the second transition state in the aqueous cleavage of the Si-N bond of SiF3-NHBH2 (a cluster model of SiBN) by acid hydrolysis with H3O⁺, 3 further explicit waters, etchant at 1 mol/L, associative path; at this point: Si-O forms by ωB97M-V/SMD//B3LYP-D4 -> Si-N Wiberg bond order (bond to the leaving group) 0.69, intrinsic atomic orbital charge on the central Si 2.00 e, intrinsic atomic orbital charge on the leaving N -0.97 e, Si-O Wiberg bond order (forming bond) 0.05
Ga_i in amorphous WO3, charge +3, mean over cells by r2SCAN meta-GGA (remark: not checked against measurements; a learned potential made the glass; a saddle is unconfirmed; a lower path may be missing) -> barrier to migrate 10 Å from its lowest site 2.54 eV
reaction Ir(hfac)(CO)2(g) + Zn(C2H5)2(g) → Ir(s) + Zn(C2H5)(hfac)(g) + C2H4(g) + 2 CO(g) + 1/2 H2(g), hfac: hexafluoroacetylacetonate by CCSD(T) with measured sublimation enthalpies -> reaction enthalpy at 298 K 0.58 eV
m-HfO2, lanthanum–carbon defect pair (LaHf–CO), on the O site with 4 Hf neighbours at a mean 2.20 Å, net spin 0 μB at charge -1 and 1 μB at charge -2, in a metastable form at charge -2 by HSE06 hybrid DFT (remark: a lower electronic state was found; the host also self-traps holes; such values missed their lab check) -> emission width at 0 K (hole capture at charge -2) 0.44 eV
zinc-blende CdTe [F-43m], vacancy of Cd next to a vacancy of Te, charge 0 by r2SCAN meta-GGA -> Bader charge of Te (mean over 3 atoms 3.3 Å from the defect's centre) -0.53 e, Bader charge of Cd (mean over 3 atoms 4.2 Å from the defect's centre) 0.57 e, Bader charge of Cd (mean over 6 atoms 4.8 Å from the defect's centre) 0.58 e, Bader charge of Cd (mean over 3 atoms 5.7 Å from the defect's centre) 0.59 e, Bader charge of Te (one atom 5.9 Å from the defect's centre) -0.59 e
amorphous SiO2 of low density, one NO molecule, at one cell's bottleneck, in a ring of 8 Si and 8 O atoms, centred 2.39 Å from the nearest atom of the undisturbed glass, closest contact N to O 2.58 Å by r2SCAN+rVV10 (remark: the glass is a bond-switching model; the search can miss sites where the gas takes an electron or reacts) -> length of the hop over the barrier 4.3 Å, largest net move of an atom of the glass in the hop over the barrier 0.3 Å, barrier of that single hop from its shallower side (at coarser settings) 0.30 eV, barrier of that single hop from its deeper side (at coarser settings) 0.56 eV
amorphous Y2Si2O7, reaction Si-O + NH3 → Si-NH2 + H-O of one molecule with one Si-O bond, at one 1.64 Å bond picked as typical, with the attacked Si bonded to 4 O, and the leaving O to 2 Si and 1 Y at angles of 101° and 121° to the bond by r2SCAN+rVV10 (remark: a learned potential made the glass; other bonds change too; the highest of 2 saddles; rough, as the saddle's unstable mode wasn't resolved; includes a lasting rearrangement of the glass) -> zero-point correction to the transition-state energy (relative to the free gas and the empty glass) 0.12 eV
amorphous In-Zn oxide (In:Zn = 1:3), O atom (bonded to 2 In and 2 Zn; 2.89 Å from the defect) at an O vacancy with one H 2.4 Å away (charge -1; as H on metal; the missing O was bonded to 1 In and 3 Zn; the metals nearest to the vacant site are In at 1.7 Å, Zn at 1.8 Å, Zn at 2.0 Å, Zn at 2.3 Å and In at 3.3 Å) by r2SCAN meta-GGA (remark: not checked against measurements; a learned potential made the glass; it may ionize in a larger cell; metals trap two of the electrons, and in HSE06 such forms are almost never as stable as charge +1; without the cell's charged background, about 0.2 eV higher per unit of positive charge; with the core hole its sign may differ) -> initial-state O 1s binding-energy shift (relative to its element's mean in the defect-free film) 0.44 eV, initial-state O 1s binding-energy shift (relative to the same atom without the defect) -0.09 eV
substitutional Ru on the Al sublattice at the L12 Al3Sc Σ11[1-10](113) STGB, one solute atom per 1.11 nm² by DFT (PBEsol) (remark: not checked against measurements) -> Rice-Wang change in the work of separation per solute atom (negative if embrittling) (solute at its most stable site on either fracture surface) 0.02 eV
Si, substitutional beryllium dopant (BeSi), charge -1, spin 1/2, about Cs symmetry, nucleus: Si with 4 Si at 2.36 to 2.37 Å, 2.36 Å from the atom with the most spin, mean of 2 alike by DD-PBE0 on HSE06 geometries (remark: probably depends on the cell's size; the isotropic part lacks core polarization) -> isotropic ²⁹Si hyperfine coupling a -0.61 MHz, axial ²⁹Si hyperfine coupling b (A∥ = a + 2b) -2.57 MHz
aqueous cleavage of the Ga-O bond of Ga(OH)2(H2O)-OSn(OH)3 (a cluster model of an oxide of In, Ga, Zn or Sn, such as IGZO or ITO) by water, 3 further explicit waters, in pure water, hydrolysis by ωB97M-V/SMD//B3LYP-D4 (remark: this method missed its lab check; the change with temperature is unreliable; the metal has fewer neighbors than in many solids, so may react far more easily than its film; the metal may hold too few waters; ωB97M-V's barriers on metals are below measured ones; forms with a further bridge, which can be much lower, were left out) -> Gibbs energy barrier at 80 °C (largest rise from the reactants or any minimum reached first) 33.2 kJ/mol, log10 of the Eyring rate per bond in s⁻¹ (80 °C, in pure water) 8.0, Gibbs energy barrier at 160 °C (largest rise from the reactants or any minimum reached first) 33.0 kJ/mol, log10 of the Eyring rate per bond in s⁻¹ (160 °C, in pure water) 9.0
first transition state in the aqueous cleavage of the Sn-O bond of Sn(OH)3-OGa(OH)2(H2O) (a cluster model of an oxide of In, Ga, Zn or Sn, such as IGZO or ITO) by HF with H3O⁺, 3 further explicit waters, etchant at 1 mol/L, its parts already together, a path on which the metal first binds the new group; at this point: Sn-F forms by B3LYP-D4/C-PCM -> magnitude of the imaginary frequency 75 cm-1, angle between the forming bond and the bond to the leaving group 71 degrees
bulk CoCl2 crystal [R-3m], etch reaction CoCl2(s) + 2 N2H4(g) → CoCl2(N2H4)2(g) by r2SCAN+rVV10 (remark: another spin state is close in energy) -> overall reaction energy per atom removed -0.37 eV
amorphous InGaZnO4 with 6.9 OH groups/nm², Si atom (in ClH2OSi; bonded to H, O and Cl, and to O of the surface) of the adsorbed product of the step O-SiHCl2* + H2O → O-SiHCl(OH)* + HCl (earlier: SiHCl3 binds at O-H and loses Cl as HCl), coverage 0.86 per nm² by HSE06 ΔSCF on r2SCAN+rVV10 geometries (remark: not checked against measurements; one small patch, and a learned potential made the glass; the surface is metastable, as it has a lower form; the product may have lower forms) -> core-level Si 2p3/2 binding-energy shift (relative to Si bonded to H and 3 Cl in gaseous SiHCl3) -2.64 eV
reaction Ni(CH2CHCH2)(Cp)* → Ni(CH2CCH2)(Cp)* + H* on Si-terminated NiSi2(111) precovered with 5.2 H per nm², 1.15 nm² cell by optB88-vdW//rev-vdW-DF2 (remark: the same calculation in rev-vdW-DF2 missed its lab check on clean surfaces' barriers; the saddle is mainly another motion than the bond's breaking; the clean surface's value is doubtful) -> energy of the transition state less that on the clean surface, both relative to the gas 0.47 eV
gas-phase ion-pair formation e⁻ + SiF4(NHMe2) → SiF3(NHMe2)⁺ + F⁻ + e⁻ by CCSD(T)//ωB97X-D3(BJ) (remark: not checked against measurements) -> thermochemical threshold energy at 0 K 8.50 eV